First-principles data

Calculations on atomic O on the Si-terminated C54-TiSi2(111) surface (axes a < b < c, the most weakly bound atom of an adsorbed layer of 10.3 O atoms/nm² (7 per cell), with the others left on the surface, most stable site) with rev-vdW-DF2 (remark: the clean surface is partly reconstructed; metastable, as a structure with one of the layer's atoms under the surface lies lower) yield a height of O above the clean surface's top atoms of 0.75 Å, a distance from O to the nearest Si of 1.60 Å, a distance from O to the nearest Ti of 1.98 Å, a distance from O to the nearest other O of the layer of 2.64 Å and a Bader charge of O of -1.35 e.
With DD-PBE0 on HSE06 geometries, we obtain for the V_Zn-Sn_In associate in InGaZnO4 [P2/m] (Ga and Zn ordered in rows, charge 0, spin 1/2, on the In site with 6 O at a mean 2.19 Å, about C1 symmetry, nucleus: Zn with 4 O at 1.97 to 1.99 Å, 1.99 Å from the atom with the most spin) (remark: this charge is never the stable one) a quadrupole coupling eQVzz/h of ⁶⁷Zn of 10.8 MHz and a net spin on the atom (in its Voronoi cell) of 0.001 electrons.
Calculations on a substrate-free HfO2 film 6 cation layers thick, cut parallel to the (100) plane of the antipolar Pbca crystal (indexing cell: 10.0 × 5.2 × 5.0 Å, surface substitution: O → 2 F, count on each face: 2 per 26 Å² cell) with one-shot HSE06 on r2SCAN+rVV10 orbitals and geometries (remark: not checked against measurements; the k-mesh can miss a band edge) yield an ionisation energy (mean of both faces) of 8.34 eV, an electron affinity (mean of both faces) of 2.44 eV and a calculated band gap (counting any surface states) of 5.91 eV.
With RPBE//rev-vdW-DF2, we obtain for Co(iPr-dad)2 adsorbed on Si-terminated CoSi2(111) (iPr-dad: 1,4-diisopropyl-1,4-diazabutadiene) (remark: the same calculation in rev-vdW-DF2 missed its lab check) an adsorption energy (negative if bound) of 0.40 eV and a formation energy (against Co(s), CH4(g), NH3(g) and H2(g)) of 20.03 eV.